Simulation summary

When a random alloy of (GdxY1−x)2Ti2O7 (x = 0.375) (#227) is calculated with DFT-r2SCAN, the average Gd–O nearest-neighbor distance is 2.43 Å and the average Y–O nearest-neighbor distance is 2.41 Å.
When a random alloy of Co0.746Al0.254 (Fm-3m) is calculated with DFT-r2SCAN, the average Co–Co nearest-neighbor distance is 2.53 Å, the average Co–Al nearest-neighbor distance is 2.53 Å and the average Al–Al nearest-neighbor distance is 2.67 Å.
We ran DFT-r2SCAN on a random alloy of Cu2Mg0.25Mn0.75SiSe4 (Pmn21) and found that its average Mg–Se nearest-neighbor distance is 2.58 Å and its average Mn–Se nearest-neighbor distance is 2.55 Å.
We ran r²SCAN+rVV10 on a random alloy of LaSb1−xPx (x = 0.244) (#225) and found that its average La–Sb nearest-neighbor distance is 3.24 Å and its average La–P nearest-neighbor distance is 3.11 Å.
We ran DFT-r2SCAN on a random alloy of Ti2InN0.75C0.25 (#194) and found that its average Ti–N nearest-neighbor distance is 2.09 Å and its average Ti–C nearest-neighbor distance is 2.11 Å.
We ran DFT-r2SCAN on a random alloy of ZrxTh1−xGe2 (x = 0.25) (#63) and found that its average Zr–Ge nearest-neighbor distance is 3.02 Å and its average Th–Ge nearest-neighbor distance is 3.14 Å.
When a random alloy of ZnxMg1−xGeO3 (x = 0.125) (#148) is calculated with DFT-r2SCAN, the average Zn–O nearest-neighbor distance is 2.14 Å and the average Mg–O nearest-neighbor distance is 2.10 Å.
When a random alloy of Ge0.75Sn0.25Se (Pnma) is calculated with r²SCAN+rVV10, the average Ge–Se nearest-neighbor distance is 2.56 Å and the average Sn–Se nearest-neighbor distance is 2.76 Å.